When MnLiSb (P4/nmm) is calculated with r²SCAN+rVV10, the density is 4.58 g/cm³ and the cohesive energy is 3.10 eV/atom.

When MnCuLa2O6 (P-1) is calculated with r²SCAN+U, the density is 6.92 g/cm³ and the energy above competing phases is -30 meV/atom.

When AlMn3Nb2 (P63/mmc) is calculated with r²SCAN+rVV10, the density is 7.16 g/cm³, the energy above competing phases is -13 meV/atom, the cohesive energy is 4.81 eV/atom and the states at Fermi level is 0.58 per eV per atom.

We ran DFT (r2SCAN) on CrAgIn8 (P4mm) and found that its density is 7.39 g/cm³, its cohesive energy is 2.55 eV/atom and its states at Fermi level is 0.39 per eV per atom.